Compound; Space group; System; Functional; Remark; Result
orthorhombic Ni5Ge; Cmmm; (100) surface, 3.5 Å slab; GGA-PBEsol; -; work function 4.9 eV
tetragonal AgInSn2; P4/mmm; substitutional Cd impurity at the Ag site (Cd(Ag)), on 1 of 9 sublattice sites; GGA-PBEsol; -; substitution energy 0.0 eV
rhombohedral In3Ga3WO12; R3; -; HSE06 hybrid DFT; -; "calculated widest gap near the Fermi level 3.841 eV; calculated gap between filled and empty levels 3.841 eV"
orthorhombic WPt2; Cmcm; (001) surface, 11.3 Å slab; PET-OMat-S (machine-learned potential); -; surface energy 1.9 J/m2
tetragonal thorium nitride chloride; P4/nmm; (101) surface, 10.5 Å slab; HSE06 hybrid DFT; -; "mean distance to the nearest neighbour 2.525 Å; distance between the film's outermost nuclei 11.94 Å; shortest distance between two atoms 2.219 Å"
rhombohedral Ca4Mg3; R-3; neutral vacant Ca site (Va(Ca)) (next to 2 Ca and 6 Mg), supercell of 28 atoms, under calcium-rich conditions; PET-MAD-S 1.6 (machine-learned potential); -; formation energy 0.8 eV
rhombohedral CaMg3Bi3; R-3; neutral vacant Mg site (Va(Mg)), pure-element reservoirs, 28-atom supercell; HSE06 hybrid DFT; doubtful: it includes the strain energy of another functional's geometry; formation energy 1.1 eV
monoclinic In2GaAs3; P2_1; neutral native As interstitial (As(i)), pure-element reservoirs, 24-atom supercell; PET-OMat-S+D3(BJ) (machine-learned potential); -; formation energy 2.1 eV
monoclinic GaSi3C3N; Pm; -; r2SCAN+D3(BJ)-ATM; -; "calculated widest gap near the Fermi level 3.043 eV; calculated gap between filled and empty levels 3.043 eV"
orthorhombic ordered AlP0.5Sb0.5; Pmn2_1; -; HSE12; -; calculated band gap 1.3 eV
tetragonal Zr2Ag3; P4/nmm; (100) surface, 7.0 Å slab; r2SCAN meta-GGA; -; work function 3.6 eV
Yb3Cu4Si4; C2/m; neutral Yb vacancy (12-fold site), 33-atom cell, from the pure elements; SG4; doubtful: it includes the strain energy of another functional's geometry; formation energy 3.9 eV